short-circuited Pt(111)/wurtzite AlN(0001)/Pt(111) capacitor, 8 cation planes thick, fcc Pt strained to fit the film, abrupt single-domain model, with 1/3 N removed for each outermost cation at its top interface, at the bottom electrode / PBEsol with a finer k-mesh on r2SCAN+rVV10 geometries (remark: the same calculation in r2SCAN+rVV10 missed its lab check; an electrode reconstructed; includes any change in the interface's bonding) / n-type SBH difference between polarization states (away from minus toward the electrode): 0.00 eV
Si(100)-(2×1) surface made up of H–Si–Si–OH dimers with all OH groups on one side of the row, band of the Hf-O stretch of O bonded to Hf and Si (mixed with the motion of the slab's own bonds; Si-O stretch of O bonded to Hf and Si; one mode per cell) at the reacting site after the step O-H* + Hf(NEtMe)4 → O-Hf(NEtMe)3* + HNEtMe, simulation cell of 1.2 nm² / r2SCAN+rVV10 (remark: the product may have lower forms) / harmonic normal-mode frequency: 472 cm-1 / vibrational wavenumber in the harmonic approximation with hydrogen exchanged for deuterium: 474 cm-1
dried a-SiO2 with strained, exposed Si atoms and 1.4 free OH groups per nm², surface Si atom (bonded to 4 O, and to N of the adsorbate; 1.4 Å below the adsorbate-free surface's top heavy atom) beside intact adsorbed Zr(NMe2)4, adsorption density 0.69 nm⁻² / r2SCAN+rVV10 (remark: one small patch, and a learned potential made the glass; the surface is metastable, as it has a lower form) / Si-O bond length (min): 1.67 Å / Si-O bond length (max): 1.94 Å / r(Si_surf–N_ads): 1.84 Å
fluorine-doped cubic SrTiO3 (space group Pm-3m), 4.17% O-site substitution, 2.1×10²¹ cm⁻³, neutral dopants arranged periodically, fixed undoped r2SCAN cell, without spin-orbit interaction / HSE06 on r2SCAN geometries (remark: not checked against measurements; forms that distort the whole host were lower) / free-electron-to-donor ratio n/ND: 1
zinc-blende InP [F-43m], P on In's site next to Si on In's site, in its lowest form at each charge / HSE06 / variation in defect formation energy with Fermi level at the top of the valence band, charge state +2, isotropic volume change of -1.5%: -162 meV / variation in defect formation energy with Fermi level at the top of the valence band, charge state +2, isotropic volume change of +1.5%: 152 meV / strain-induced change in formation energy of the defect in charge state +2 with the Fermi level at the valence band maximum, most favourable orientation, (001) biaxial strain of -2%: -96 meV / strain-induced change in formation energy of the defect in charge state +2 with the Fermi level at the valence band maximum, most favourable orientation, (001) biaxial strain of +2%: 376 meV / change in defect formation energy at -1% strain under uniaxial stress along [110] for charge state +2, most favorable orientation, Fermi level at the VBM: 20 meV / change in defect formation energy at +1% strain under uniaxial stress along [110] for charge state +2, most favorable orientation, Fermi level at the VBM: 51 meV
clean m-HfO2(-111), surface Hf atom (bonded to 6 O, and to O of the adsorbate; 1.4 Å below the adsorbate-free surface's top heavy atom) beside adsorbed atomic O, adsorption density 0.76 nm⁻² / HSE06 ΔSCF on r2SCAN+rVV10 geometries (remark: its lab check passed, but had no case like this; less sure for a transition metal in a compound) / Hf 4f7/2 CLS relative to the substrate component: 0.33 eV
sapphire (aluminium oxide), Zr–La complex (ZrAl–LaAl), charge +1, atom: Zr with 6 O at 2.01 to 2.09 Å, part of the defect / r2SCAN / ground-state Bader charge of Zr: 2.64 e
heavily doped InAs (F-43m) with 3.12% substitution of In by Al ([Al] = 5.6×10²⁰ cm⁻³), regular array of uncharged dopant atoms, r2SCAN+rVV10-optimized cell of the undoped host, spin-orbit effects omitted / TASK on r2SCAN geometries (remark: the same calculation in HSE06 missed its lab check) / theoretical change in the gap between the host-like VBM and CBM on doping: 0.043 eV
the reaction HCOOH* → COOH* + H* on Rh(111) precovered with 1.9 (MeCp) per nm², 1.57 nm² cell / harmonic transition-state theory on optB88-vdW//rev-vdW-DF2 (remark: the same calculation in rev-vdW-DF2 missed its lab check on clean surfaces' barriers) / 200 °C forward rate constant, log10(k/s⁻¹): 8.7 / 300 °C forward rate constant, log10(k/s⁻¹): 9.4 / 400 °C forward rate constant, log10(k/s⁻¹): 9.9 / log10 of the reverse rate coefficient in s⁻¹ per surface site at 300 °C, for unit coverages of the reacting species: 2.9
SnF4(001) facet, ligand transfer F* + TiCl4 → Cl* + TiFCl3, which hands Cl to a top Sn atom (originally bonded to 6 F; already with 1 Cl in place of as many F), cell area 1.65 nm² / transition-state theory on RPBE//r2SCAN+rVV10 (remark: r2SCAN+rVV10 missed its lab check on barriers; a lower path may exist; the saddle may be that of another motion) / log10 of the rate per empty site in s⁻¹ for gas-phase reactant at 1 Torr crossing the barrier at 150 °C: -12.8 / log10 of the rate per empty site in s⁻¹ for gas-phase reactant at 1 Torr crossing the barrier at 250 °C: -10.5 / log10 of the rate per empty site in s⁻¹ for gas-phase reactant at 1 Torr crossing the barrier at 350 °C: -8.8
one Hf atom on free-standing monolayer h-BN with a 21.8° tilt boundary of pentagons and heptagons, with N-N bonds / rev-vdW-DF2 on r2SCAN+rVV10 geometries (remark: not checked against measurements; a trap on the path costs more to leave; from below, a trap on the path costs more to leave; the highest hop lies on one face, not in the crossing; assumes that the spin changes freely) / Ea for penetration of the sheet from above, from the landing site: 0.33 eV / Ea for penetration of the sheet from below, from the landing site: 0.47 eV
amorphous indium gallium zinc oxide with an atomic ratio of In:Ga:Zn = 5:1:3, 11 O atoms (those within 4 Å of the defect) at an O vacancy (charge 0; the missing O was bonded to 1 In, 1 Ga and 1 Zn; nearest metals Ga at 1.4 Å, Zn at 1.6 Å, In at 2.1 Å, Zn at 3.3 Å and Zn at 3.4 Å) / r2SCAN (remark: not checked against measurements; a learned potential made the glass) / average O 1s XPS binding-energy shift (initial-state approximation, referenced to the same atoms without the defect): 0.01 eV
pristine Ru(0001) slab, band of the rock of CH3 bonded to N (mixed with the antisymmetric deformation of CH3 bonded to N; the highest in wavenumber of 3 such; 4 modes per cell) at the reacting site after the step Ti(NMe2)4 → Ti(NMe2)3* + NMe2*, simulation cell of 1.0 nm² / PBEsol (remark: not checked against measurements; the product may have lower forms) / integrated IR absorption intensity per cell, polarised along the surface normal: 6.6 km/mol
Ta2N [P-31m], B migration by the interstitial mechanism, at rest B takes a site of N and pushes that atom out, in the slowest direction, along [001] / PBEsol + harmonic transition-state theory on rescaled r2SCAN geometries and vibrations (remark: not checked against measurements; the lowest interstitial has a host atom off its site, which may take a high barrier to reach; in the undisturbed crystal it would dissolve less, bind to vacancies more strongly and perhaps move faster; reaching this path from the most stable site may cost more) / base-10 logarithm of the diffusivity D (m²/s) at 100 °C: -52.8 / base-10 logarithm of the diffusivity D (m²/s) at 400 °C: -31.9 / base-10 logarithm of the diffusivity D (m²/s) at 800 °C: -22.3 / diffusion activation energy Q (from the slope of the Arrhenius plot at 400 °C): 3.47 eV / log10 of the diffusion pre-exponential factor D0 (m²/s) at 400 °C: -5.9
bare (010) surface of NiSi (space group Pnma, b < a and b < c), C atom (bonded to N and 3 C; one of 2 alike) of intact adsorbed W(NtBu)2(NMe2)2, adsorption density 0.44 nm⁻² / RPBE ΔSCF on r2SCAN+rVV10 geometries (remark: its lab check passed, but had no case like this; the thin slab distorts; the surface is metastable, as it has a lower form; partly dissociated, with a bond stretched by over 18%) / EB(C 1s) (EF = 0, calibrated to one experimental line): 286.13 eV
glassy In2O3, O atom (bonded to 4 In; 3.16 Å from the defect) at interstitial H (charge -1; as H on metal; nearest metals In at 1.7 Å, In at 3.1 Å, In at 3.1 Å, In at 3.2 Å and In at 3.5 Å) / r2SCAN (remark: not checked against measurements; a learned potential made the glass; usually not the lowest form at this charge; includes a lasting rearrangement of the glass; without the cell's charged background, about 0.2 eV higher per unit of positive charge; with the core hole its sign may differ) / O 1s binding energy shift without final-state effects, relative to the O average in the defect-free film: -0.24 eV / initial-state contribution to the O 1s binding energy shift, referenced to the same atom with no defect present: 0.03 eV
subsurface interstitial F under the Si-terminated TaSi2(10-12) surface, the most weakly bound atom of an adsorbed layer of 9.8 F atoms/nm² (10 per cell), with the others left on the surface, most stable site up to 2.15 Å deep / RPBE on rescaled rev-vdW-DF2 geometries (remark: the same calculation in rev-vdW-DF2 missed its lab check on pure metals; the layer reconstructs the surface, and other reconstructions may be lower; metastable, as a structure with a displaced host atom lies over 1 eV lower; reference state: metastable, as a structure with a displaced host atom lies lower) / energy relative to the adsorbed state F*: 3.09 eV
IGZO (InGaZnO4) [P2/m], O–W complex (O_{i}–W_{In}), ordered cation arrangement, at the In site with 6 O nearest neighbours, mean distance 2.19 Å, net magnetization 0 μB in charge state +3 and 1 μB in charge state +2, metastable structure in charge state +2 / DD-r2SCAN (remark: one charge is never the lowest (negative U); from an extrapolated curve; such barriers missed their lab check, and real ones can be far lower) / classical barrier for electron capture at charge state +3 (configuration-coordinate diagram): 0.04 eV
the aqueous cleavage of the Si-C bond of SiF3-CH=CH2 (a cluster model of a low-k film, as made or after a plasma) by OH⁻, 3 further explicit waters, etchant at 1 mol/L, an alternative to the lowest path found, associative path / LC-ωPBE-D3(BJ)/SMD//B3LYP-D4 (remark: this method missed its lab check; rough, as a constrained structure stands in for a saddle) / Gibbs free energy barrier at 25 °C (largest rise from the reactants or any preceding minimum): 130.1 kJ mol⁻¹
zinc-blende ZnS, interstitial N atom (N_{i}) / r2SCAN with HSE06 band edges (remark: a lower state may be missing; such peaks were too low in GaN) / luminescence band maximum for radiative capture of an electron by the defect with charge +1: 1.57 eV
ZrSi2 [Cmcm], Si migration by the vacancy mechanism, self-diffusion, axes c < a < b / r2SCAN / ground-state relaxation volume: -5.0 Å3 / transition-state relaxation volume: -1.6 Å3
adsorbate-free monoclinic ZrO2(001) surface after reconstruction, recoil ejection of O from the surface, 1.07 nm² slab at 0 K, outermost O launched along the outward normal, 2 bonds to substrate Zr / r2SCAN molecular dynamics (remark: not checked against measurements; from the kinematics of one elastic head-on hit from behind, so not a sputtering threshold) / binary-collision lower limit on the He ion energy needed for the threshold recoil: 15.6 eV / binary-collision lower limit on the Ne ion energy needed for the threshold recoil: 10.1 eV / binary-collision lower limit on the Ar ion energy needed for the threshold recoil: 12.2 eV / binary-collision lower limit on the Kr ion energy needed for the threshold recoil: 18.5 eV / binary-collision lower limit on the Xe ion energy needed for the threshold recoil: 25.8 eV / threshold electron energy for knock-on ejection: 68.3 keV
calcium disilicide (CaSi2) [R-3m], vacancy–O complex (V_{Si}–O_{i}), Si vacancy (6c, nearest neighbour Si at 2.38 Å) / RPBE (remark: not checked against measurements) / relative formation energy of O (most stable site = 0) under extreme Ca-rich conditions, at which a native defect forms at no energy cost: 0.10 eV / relative formation energy of O (most stable site = 0) under extreme Si-rich conditions, at which a native defect forms at no energy cost: 1.23 eV / formation energy above that of the most favorable O site, for chemical potentials at the middle of their allowed range: 0.67 eV
GaN (wurtzite), Mg content 8.33% and Ti content 8.33% of cation sites, (0001) thin film, in-plane biaxial strain 0%, one Ga40Mg4Ti4N48 quasirandom supercell, homogeneous ferroelectric switching along the path through the planar h-BN-like configuration / LDA (remark: the same calculation in r2SCAN+rVV10 missed its lab check; real films switch at far lower fields) / homogeneous-switching coercive field from the path's steepest slope, forward: 36.0 MV/cm / backward-switching intrinsic Ec, from the steepest gradient of the energy–polarization path: 34.3 MV/cm